According to r2SCAN+rVV10, the reaction Si-O + HF → Si-F + H-O of one molecule with one Si-O bond in non-crystalline SiOCN with 11 atom % H (represented by Si40O40N18C10H14) (one typical scissile bond of 1.63 Å, first coordination shell of the attacked Si: 2 O, 1 N, 1 C, of the leaving O: 2 Si subtending 126°) (remark: the glass is a bond-switching model; the attacked bond doesn't fully break) has a zero-point correction to E_TS, with the free gas and the empty glass as reference of 0.00 eV and a ZPE correction to ΔE_rxn (relative to the separated gas molecule and glass) of 0.12 eV.

According to r2SCAN+rVV10, the reaction P-O + NH3 → P-NH2 + H-O of one molecule with one P-O bond in phosphosilicate glass with one P to eight Si (modelled as Si32P4O74) (at one 1.59 Å bond picked for a low transition state, with the attacked P bonded to 4 O, and the leaving O to 2 P at an angle of 132° to the bond) (remark: the glass is a bond-switching model; the highest of 2 saddles; rough, as the saddle's unstable mode wasn't resolved; a higher saddle may lie on the way) has a zero-point correction to E_TS, with the free gas and the empty glass as reference of 0.15 eV.

At the r2SCAN+rVV10 level, the ligand transfer F* + Al(CH3)3 → CH3* + AlF(CH3)2, which hands CH3 to a top Ga atom (originally bonded to 3 F and 2 O) on fluorinated β-Ga2O3 (010) surface with an F coverage of 11.6 nm⁻² (A = 1.37 nm² per surface cell) (remark: the saddle may be that of another motion; the surface is metastable, as it has a lower form) shows a ZPE correction to the transition-state energy (vs. separated reactants) of 0.06 eV.

At the r2SCAN+rVV10 level, the reaction Hf-O + H2O → Hf-OH + H-O of one molecule with one Hf-O bond in amorphous HfO2 (at one 1.92 Å bond picked for a low transition state and for a low product, with the attacked Hf bonded to 7 O, and the leaving O to 2 Hf at an angle of 113° to the bond) (remark: a learned potential made the glass; other bonds change too; the attacked bond doesn't fully break) shows a zero-point correction to E_TS, with the free gas and the empty glass as reference of 0.00 eV and a ZPE correction to ΔE_rxn (relative to the separated gas molecule and glass) of 0.11 eV.

At the r2SCAN+rVV10 level, the reaction Ta-O + H2O → Ta-OH + H-O of one molecule with one Ta-O bond in a-Ta2O5 (for one 2.06 Å Ta–O bond chosen for its low-energy transition state, attacked Ta coordinated by 5 O, leaving O by 2 Ta, Ta–O–Ta angle 139°) (remark: a learned potential made the glass; other bonds change too; the attacked bond doesn't fully break) shows a zero-point correction to E_TS, with the free gas and the empty glass as reference of 0.00 eV and a ZPE correction to ΔE_rxn (relative to the separated gas molecule and glass) of 0.10 eV.

According to r2SCAN+rVV10, the reaction Si-O + H2O → Si-OH + H-O of one molecule with one Si-O bond in a-Al2SiO5 (attack at the Si of one SiO4 unit, 1.61 Å bond taken as typical, leaving O shared by 2 Si with a bridging angle of 144°) (remark: a learned potential made the glass; other bonds change too; the highest of 2 saddles; a higher saddle may lie on the way) has a zero-point correction to E_TS, with the free gas and the empty glass as reference of 0.00 eV.

According to r2SCAN+rVV10, the reaction PH3(g) → PH2* + H* (dissociative adsorption; PH2 goes to the Ga atom and H to the Ge atom) at the two atoms of one dimer (bare Ge and bare Ga) on clean (001) surface of germanium with 2×1 periodicity (lateral cell area of 2.56 nm²) has a ZPE correction to the transition state energy, referenced to the separated reactants of -0.06 eV and a change in zero-point energy from the separated reactants to the product of 0.02 eV.

According to r2SCAN+rVV10, the reaction Si-O + HCl → Si-Cl + H-O of one molecule with one Si-O bond in organosilicate glass (SiCOH) with two methyl groups to three Si (modelled as Si27C18O45H54) (at one 1.62 Å bond picked as typical, with the attacked Si bonded to 3 O and 1 C, and the leaving O to 2 Si at an angle of 150° to the bond) (remark: the glass is a bond-switching model; rough, as the saddle's unstable mode wasn't resolved) has a zero-point correction to E_TS, with the free gas and the empty glass as reference of 0.13 eV.

According to r2SCAN+rVV10, the reaction Si-O + HF → Si-F + H-O of one molecule with one Si-O bond in a-MgSiO3 (for cleavage of one typical Si–O bond of length 1.62 Å, Si center bound to 4 O, departing O bound to 1 Si and 2 Mg, angles at O of 98° and 130° to the bond) (remark: a learned potential made the glass; other bonds change too; the highest of 2 saddles; rough, as the saddle's unstable mode wasn't resolved) has a zero-point correction to E_TS, with the free gas and the empty glass as reference of 0.12 eV.

According to r2SCAN+rVV10, the reaction Si-N + NH3 → Si-NH2 + H-N of one molecule with one Si-N bond in amorphous Si2N2O (at one 1.69 Å bond picked as typical, with the attacked Si bonded to 1 O and 3 N, and the leaving N to 3 Si at angles of 90° and 156° to the bond) (remark: a learned potential made the glass; rough, as the saddle's unstable mode wasn't resolved; the attacked bond doesn't fully break; a higher saddle may lie on the way) has a zero-point correction to E_TS, with the free gas and the empty glass as reference of 0.05 eV.

According to r2SCAN+rVV10, the reaction Si-CH3 + H2S → Si-SH + CH4 of one molecule with one Si-CH3 bond in Si36N22C28H54 model of a-SiCN:H at 39 at% H (local environment of one bond selected as typical: 1.87 Å long, 1 H and 3 C on the attacked Si, 3 H and 1 Si on the outgoing C, whose other bonds lie at 105°, 113° and 114° to it) (remark: the glass is a bond-switching model; the highest of 2 saddles) has a zero-point correction to E_TS, with the free gas and the empty glass as reference of 0.04 eV.

According to r2SCAN+rVV10, the reaction Si-N + HF → Si-F + H-N of one molecule with one Si-N bond in Si-rich a-SiN:H with 13 at.% H (Si52N56H16 model) (at one 1.79 Å bond picked for a low product, with the attacked Si bonded to 3 N and 1 Si, and the leaving N to 3 Si at angles of 111° and 128° to the bond) (remark: the glass is a bond-switching model; the highest of 2 saddles) has a zero-point correction to E_TS, with the free gas and the empty glass as reference of 0.06 eV.

According to r2SCAN+rVV10, the reaction Si-H + H2 → Si-H + H2 of one molecule with one Si-H bond in Si44N62H26 model of a-SiN:H with 20% hydrogen content (one typical site, r(Si–H) = 1.45 Å, CN of attacked Si = 1 H + 3 N, CN of leaving H = 1 Si) (remark: the glass is a bond-switching model; a higher saddle may lie on the way) has a zero-point correction to E_TS, with the free gas and the empty glass as reference of 0.16 eV.

According to r2SCAN+rVV10, the reaction Ru(EtCp)* + H2 → RuH* + EtCpH on AlN(0001), with NH2 on three in four of the top Al atoms and NH3 on the rest, carrying the product of N-H* + Ru(EtCp)2 → N-Ru(EtCp)* + EtCpH (slab cell with a surface area of 1.00 nm²) (remark: the polar slab has an unscreened field; the precursor's own reaction is doubtful; the reference surface relaxed to a lower form) has a ZPE correction to the transition-state energy, relative to the separated reactants of 0.15 eV.

According to r2SCAN+rVV10, the reaction Si-O + HF → Si-F + H-O of one molecule with one Si-O bond in borosilicate glass with a 4:15 molar ratio of boron to silicon (model composition Si30B8O72) (attack at the Si of one SiO4 unit, 1.63 Å bond taken as typical, leaving O shared by 2 Si with a bridging angle of 124°) (remark: the glass is a bond-switching model; the highest of 2 saddles) has a zero-point correction to E_TS, with the free gas and the empty glass as reference of 0.01 eV.

According to r2SCAN+rVV10, the reaction Si-O + HBr → Si-Br + H-O of one molecule with one Si-O bond in low-k organosilicate glass (SiCOH) with a 1:1 CH3:Si ratio (Si22C22O33H66 supercell) (one representative site, d(Si–O) = 1.63 Å, ∠Si–O–Si = 133°, attacked Si bound to 3 O + 1 C, leaving O to 2 Si) (remark: the glass is a bond-switching model; rough, as the saddle's unstable mode wasn't resolved) has a zero-point correction to E_TS, with the free gas and the empty glass as reference of 0.12 eV.

At the r2SCAN+rVV10 level, the reaction SiH2(g) + Cl* → SiH2Cl* (insertion in a surface bond) at a surface Ge atom on Cl-covered Ge(111) (1.25 nm² cell) (remark: a structure isn't fully relaxed; other bonds change too; the saddle covers only part of the step) shows a ZPE correction to the transition state energy, referenced to the separated reactants of 0.19 eV.

At the r2SCAN+rVV10 level, the reaction C5H7O2* + H2O → Hacac + OH* at a full inhibitor layer of acetylacetone (enol) (bound by Hacac + OH* → C5H7O2* + H2O; 2.8 per nm²) on wurtzite CoO(0001) with 5.7 bridging OH per nm² (a model of native cobalt oxide) (slab cell with a surface area of 1.40 nm²) (remark: the saddle may be that of another motion) shows a ZPE correction to the transition-state energy, relative to the separated reactants of 0.09 eV.

According to r2SCAN+rVV10, the reaction Hf-N + H2O → Hf-OH + H-N of one molecule with one Hf-N bond in a-Hf2Si2O5N2 (one typical 2.12 Å bond, attacked Hf coordination: 3 O + 2 N, leaving N coordination: 1 Si + 2 Hf, angles to the bond at that N: 99°, 135°) (remark: a learned potential made the glass; the attacked bond doesn't fully break) has a zero-point correction to E_TS, with the free gas and the empty glass as reference of 0.00 eV.

According to r2SCAN+rVV10, the reaction GeCl2(g) → GeCl2* (addition to dangling bonds; the Ge atom bridges the two sites) at the two atoms of the upper terrace's last dimer (bare Si and bare Si) on clean Si(001)-(2×1) with rebonded SB steps (lateral cell area of 4.73 nm²) (remark: other bonds change too; the steps were kept buckled, though a level form with spins is lower in some methods) has a ZPE correction to the transition state energy, referenced to the separated reactants of 0.02 eV and a change in zero-point energy from the separated reactants to the product of 0.05 eV.

At the r2SCAN+rVV10 level, the reaction Si-N + H2O → Si-OH + H-N of one molecule with one Si-N bond in a-Si4O5N2 (one representative bond, length 1.73 Å, reacting Si center with 2 O and 2 N neighbors, departing N with 3 Si at 107° and 129° relative to the bond) (remark: a learned potential made the glass; the attacked bond doesn't fully break) shows a zero-point correction to E_TS, with the free gas and the empty glass as reference of -0.01 eV and a ZPE correction to ΔE_rxn (relative to the separated gas molecule and glass) of 0.14 eV.

At the r2SCAN+rVV10 level, the reaction Si-O + HF → Si-F + H-O of one molecule with one Si-O bond in amorphous organosilicate dielectric (SiCOH) with a CH2 bridge fraction of 0.25 (model composition Si32C16O48H32) (at one Si–O–Si linkage of 138°, 1.63 Å breaking bond selected for a low-energy saddle point, target Si bonded to 3 O and 1 C, leaving O to 2 Si) (remark: the glass is a bond-switching model; the highest of 2 saddles) shows a zero-point correction to E_TS, with the free gas and the empty glass as reference of 0.00 eV.

According to r2SCAN+rVV10, the reaction H2O(g) → OH* + H* (dissociative adsorption) at neighbouring atoms of two dimers in one row (bare Ge and bare Ge) on clean (001) surface of silicon with 2×1 periodicity (lateral cell area of 2.36 nm²) has a ZPE correction to the transition state energy, referenced to the separated reactants of -0.06 eV.

At the r2SCAN+rVV10 level, the reaction Si-Si + H2O → Si-OH + H-Si of one molecule with one Si-Si bond in a-Si:H supercell of composition H12Si108 (hydrogen atomic fraction 10%) (at one 2.43 Å bond picked for a low transition state and for a low product, with the attacked Si bonded to 4 Si, and the leaving Si to 4 Si at angles of 62°, 91° and 119° to the bond) (remark: a learned potential made the glass; some cells of the glass have a lower form; the highest of 2 saddles) shows a zero-point correction to E_TS, with the free gas and the empty glass as reference of 0.04 eV.

At the r2SCAN+rVV10 level, the reaction Hf-O + H2O → Hf-OH + H-O of one molecule with one Hf-O bond in a-HfAl2O5 (for one 2.07 Å bond chosen for a low-energy transition state, attacked Hf bonded to 7 O, leaving O bonded to 2 Al and 1 Hf at 103° and 104° to that bond) (remark: a learned potential made the glass; other bonds change too; the attacked bond doesn't fully break; includes a lasting rearrangement of the glass) shows a zero-point correction to E_TS, with the free gas and the empty glass as reference of 0.00 eV and a ZPE correction to ΔE_rxn (relative to the separated gas molecule and glass) of 0.12 eV.

At the r2SCAN+rVV10 level, the reaction O-AlMe2* + H2O + H2O → O-AlMe(OH)* + CH4 + H2O (co-reactant's ligand exchange; following O-H* + AlMe3 → O-AlMe2* + CH4; the grafted Al is bonded to one O and one OH of the surface) on SiO2(101) surface (α-cristobalite) bearing 4.9 OH/nm² as single silanols (lateral cell area of 1.63 nm²) shows a ZPE correction to the transition state energy, referenced to the separated reactants of 0.10 eV and a zero-point energy correction to the reaction energy from the separated reactants to the separated products of 0.03 eV.

At the r2SCAN+rVV10 level, the reaction Ti-O + NH3 → Ti-NH2 + H-O of one molecule with one Ti-O bond in amorphous TiO2 (at one 2.02 Å bond picked as typical, with the attacked Ti bonded to 6 O, and the leaving O to 3 Ti at angles of 109° and 129° to the bond) (remark: a learned potential made the glass; other bonds change too; rough, as the saddle's unstable mode wasn't resolved; the attacked bond doesn't fully break) shows a zero-point correction to E_TS, with the free gas and the empty glass as reference of 0.04 eV.

At the r2SCAN+rVV10 level, the reaction Si-Si + H2 → Si-H + H-Si of one molecule with one Si-Si bond in hydrogenated a-SiC containing 42 atom % H (Si₄₀C₄₄H₆₀ supercell) (at one representative 2.41 Å bond, attacked Si coordinated to 3 C and 1 Si, leaving Si coordinated to 3 C and 1 Si at 100°, 104° and 118° to that bond) (remark: the glass is a bond-switching model; other bonds change too; the highest of 4 saddles; the search may have missed a lower form) shows a zero-point correction to E_TS, with the free gas and the empty glass as reference of 0.16 eV.

At the r2SCAN+rVV10 level, the reaction Si-O + NH3 → Si-NH2 + H-O of one molecule with one Si-O bond in amorphous SiOₓ with x = 1.75 (modelled as Si40O70) (at one 1.63 Å bond picked as typical, with the attacked Si bonded to 3 O and 1 Si, and the leaving O to 2 Si at an angle of 147° to the bond) (remark: the glass is a bond-switching model; the attacked bond doesn't fully break) shows a zero-point correction to E_TS, with the free gas and the empty glass as reference of 0.01 eV.

According to r2SCAN+rVV10, the reaction Si-F + NH3 → Si-NH2 + HF of one molecule with one Si-F bond in fluorosilicate glass (SiOF) with 7% F (modelled as Si36F8O68) (at one 1.58 Å bond picked for a low transition state, with the attacked Si bonded to F at 1.58, O at 1.60, O at 1.61 and O at 1.62 Å, and the leaving F to Si at 1.58 Å, the 2nd of 2 such) (remark: the glass is a bond-switching model; other bonds change too; the highest of 2 saddles; rough, as the saddle's unstable mode wasn't resolved) has a zero-point correction to E_TS, with the free gas and the empty glass as reference of 0.03 eV.

At the r2SCAN+rVV10 level, the reaction Al-O + H2S → Al-SH + H-O of one molecule with one Al-O bond in a-Al2O3 (at one 1.88 Å bond selected for low transition-state and product energies, attacked Al coordinated by 5 O, leaving O by 3 Al, Al–O–Al angles of 94° and 131° to the breaking bond) (remark: a learned potential made the glass; other bonds change too; the attacked bond doesn't fully break; a higher saddle may lie on the way) shows a zero-point correction to E_TS, with the free gas and the empty glass as reference of 0.03 eV.

At the r2SCAN+rVV10 level, the ligand transfer Cl* + Zn(C2H5)2 → C2H5* + ZnCl(C2H5), which hands C2H5 to a top Cu atom (originally bonded to 4 Cl) on (001) surface of CuCl2 (A = 1.67 nm² per surface cell) (remark: a lower magnetic state may exist) shows a ZPE correction to the transition-state energy (vs. separated reactants) of -0.04 eV.